Computed values

When a neutral Sb vacancy (site 1 of 2) in Sr2Sb2O7 [Imma] (44-atom cell) is calculated with r²SCAN, the net spin magnetic moment per cell is 5 μB.
We ran r²SCAN on Nb substituting for Si in MgSiO3 post-perovskite [Cmcm] (1 in 12) and found that its net spin magnetic moment per cell is 1 μB.
When a neutral tellurium-on-tin antisite defect in tetragonal Tl₂MnSnTe₄ [I4̄2m, no. 121] (cell size N_atoms = 32) is calculated with GGA-PBEsol (remark: not the ground state), the net spin magnetic moment per cell is 19.92 μB and the largest local spin magnetic moment μ_spin is 4.242 μB.
When Al substituting for Si (site 2 of 2) in Mg3Y2Si3N8 [Pm] (1 in 6) is calculated with r2SCAN+rVV10, the net spin magnetic moment per cell is 1 μB and the largest local spin magnetic moment μ_spin is 0.297 μB.
We ran r²SCAN on a neutral H interstitial in TiCo2Al2 [I4/mmm] (25-atom cell) (remark: doubtful) and found that its net spin magnetic moment per cell is 16.2 μB.
We ran GGA-PBEsol on Hf substituting for Ti (next to 4 Pt, 4 Ti and 4 Zn) in Ti3Pt2Zn [Pmma] (1 in 12) (remark: doubtful) and found that its net spin magnetic moment per cell is 0.000 μB, its largest local spin magnetic moment μ_spin is 0.000 μB and its spin polarisation of the electronic states near the Fermi level is -2.21 %.
We ran r²SCAN on a tin-for-antimony substitution (site 3 of 5) in trigonal Ga₄Al₂AsSb₅ [P3m1, no. 156] (1 of 20 replaced) (remark: doubtful: the moment doesn't fit the electron count, so bands are partly filled on this k-mesh) and found that its net spin magnetic moment per cell is 0.556 μB and its largest local spin magnetic moment μ_spin is 0.075 μB.
We ran GGA-PBEsol on a neutral selenium-on-germanium antisite defect (site 6 of 6) in trigonal Ge₆SSe₄Te [P3m1, no. 156] (cell size N_atoms = 48) (remark: doubtful: the moment doesn't fit the electron count, so bands are partly filled on this k-mesh) and found that its net spin magnetic moment per cell is 0.857 μB and its largest local spin magnetic moment μ_spin is 0.180 μB.
We ran HLE16 on a sodium-for-calcium substitution in monoclinic Ca₂FePbO₆ [P2₁/c, no. 14] (1 of 8 replaced) (remark: not the ground state) and found that its net spin magnetic moment per cell is 15 μB and its largest local spin magnetic moment μ_spin is 3.478 μB.
We ran vdW-DF-cx on Ir substituting for Ni in O1-NiO2 [P-3m1] (1 in 9) (remark: doubtful: the moment doesn't fit the electron count, so bands are partly filled on this k-mesh) and found that its net spin magnetic moment per cell is 0.857 μB and its largest local spin magnetic moment μ_spin is 0.372 μB.
We ran r²SCAN on Bi substituting for Cu in delafossite LaCuO2 [R-3m] (1 in 8) and found that its net spin magnetic moment per cell is 2 μB.
When a barium-for-cesium substitution in orthorhombic CsFeF₄ [Pbcm, no. 57] (1 of 4 replaced) is calculated with GGA-PBEsol (remark: not the ground state), the net spin magnetic moment per cell is 19 μB and the largest local spin magnetic moment μ_spin is 3.890 μB.
We ran r²SCAN on the neutral antimony self-interstitial in rhombohedral Al₆As₅Sb [R3, no. 146] (cell size N_atoms = 48) and found that its net spin magnetic moment per cell is 1 μB and its largest local spin magnetic moment μ_spin is 0.190 μB.
When a tellurium-for-niobium substitution in ilmenite LN (1 of 8 replaced) is calculated with r²SCAN, the net spin magnetic moment per cell is 1 μB and the largest local spin magnetic moment μ_spin is 0.142 μB.
We ran GGA-PBEsol on a neutral nitrogen vacancy (site 2 of 6) in orthorhombic GaAl₅N₆ [Amm2, no. 38] (cell size N_atoms = 48) and found that its net spin magnetic moment per cell is 1 μB and its largest local spin magnetic moment μ_spin is 0.047 μB.
We ran r2SCAN+D3(BJ)-ATM on the neutral oxygen self-interstitial in orthorhombic VAl₄O₇ [Cmcm, no. 63] (cell size N_atoms = 24) and found that its net spin magnetic moment per cell is 4 μB and its largest local spin magnetic moment μ_spin is 1.649 μB.
When a chlorine-for-fluorine substitution (next to 1 Au) in monoclinic CuAuF₅ [C2/c, no. 15] (1 of 20 replaced) is calculated with r2SCAN+rVV10, the net spin magnetic moment per cell is 4 μB and the largest local spin magnetic moment μ_spin is 0.775 μB.
We ran GGA-PBEsol on a sodium-for-strontium substitution in tetragonal SrCuSeF [P4/nmm, no. 129] (dopant: Na, 25%) (remark: doubtful) and found that its net spin magnetic moment per cell is 0.252 μB and its largest local spin magnetic moment μ_spin is 0.032 μB.
When In substituting for Pb in AgPb2ClBr4 [C2/m] (1 in 6) is calculated with GGA-PBEsol, the net spin magnetic moment per cell is 0.995 μB and the largest local spin magnetic moment μ_spin is 0.313 μB.
We ran r2SCAN+rVV10 on a cobalt-for-indium substitution (site 2 of 2) in epsilon-indium monoselenide [P6̄m2, no. 187] (1 of 16 replaced) and found that its net spin magnetic moment per cell is 2 μB and its largest local spin magnetic moment μ_spin is 2.158 μB.
When H substituting for O (2-fold site) in ZnMoO4 [P2/c] (1 in 16) is calculated with GGA-PBEsol, the net spin magnetic moment per cell is 1 μB.
When a neutral phosphorus vacancy (site 2 of 8) in monoclinic In₃GaAl₄P₈ [Pm, no. 6] (cell size N_atoms = 32) is calculated with SOGGA11 (remark: doubtful), the net spin magnetic moment per cell is 0.069 μB and the largest local spin magnetic moment μ_spin is 0.005 μB.
We ran OFR2 on a tantalum-for-magnesium substitution in orthorhombic magnesium tetraboride [Pnma, no. 62] (1 of 8 replaced) and found that its net spin magnetic moment per cell is 0.925 μB and its largest local spin magnetic moment μ_spin is 0.438 μB.
We ran DFT-LDA on a neutral H interstitial in Sc4In3N7 [Imm2] (28-atom cell) (remark: doubtful) and found that its net spin magnetic moment per cell is 0.001 μB and its largest local spin magnetic moment μ_spin is 0.000 μB.
We ran LDA+U on a niobium-for-molybdenum substitution (site 2 of 2) in α-nickel molybdate (dopant: Nb, 25%) and found that its net spin magnetic moment per cell is 7 μB and its largest local spin magnetic moment μ_spin is 1.748 μB.
We ran DFT-LDA on a chlorine-for-selenium substitution (site 4 of 4) in triclinic Se₂F [P1, no. 1] (dopant: Cl, 4.17%) and found that its net spin magnetic moment per cell is 1 μB and its largest local spin magnetic moment μ_spin is 0.505 μB.
We ran r²SCAN on a silicon-for-antimony substitution in monoclinic CsKAgSb [P2₁/m, no. 11] (1 of 8 replaced) and found that its net spin magnetic moment per cell is 1 μB and its largest local spin magnetic moment μ_spin is 0.262 μB.
We ran DFT-LDA on a bismuth-for-tantalum substitution (site 3 of 3) in trigonal Ta₃Nb₄N₇ [P3m1, no. 156] (dopant: Bi, 16.7%) and found that its net spin magnetic moment per cell is 0.002 μB and its largest local spin magnetic moment μ_spin is 0.001 μB.
We ran PBEsol+SOC on a tantalum-for-molybdenum substitution in orthorhombic H₂MoO₃Cl₂ [Pmn2₁, no. 31] (1 of 4 replaced) and found that its net spin magnetic moment per cell is 1.002 μB, its largest local spin magnetic moment μ_spin is 0.517 μB and its magnitude of the largest atomic orbital magnetic moment is 0.006 μB.
When a tin-for-antimony substitution in double perovskite Ba₂YSbO₆ (1 of 4 replaced) is calculated with rMS-RPBEl (remark: doubtful), the net spin magnetic moment per cell is 0.328 μB and the largest local spin magnetic moment μ_spin is 0.027 μB.
When a phosphorus-for-sulfur substitution (site 3 of 3) in hexagonal MgLa₃AlS₇ [P6₃, no. 173] (1 of 14 replaced) is calculated with GAM, the net spin magnetic moment per cell is 1 μB and the largest local spin magnetic moment μ_spin is 0.328 μB.
We ran SCAN+rVV10 on a silicon-for-nitrogen substitution (next to 3 In and 3 Sc) in monoclinic ScInN₂ [C2/c, no. 15] (1 of 16 replaced) (remark: doubtful) and found that its net spin magnetic moment per cell is 0.312 μB and its largest local spin magnetic moment μ_spin is 0.060 μB.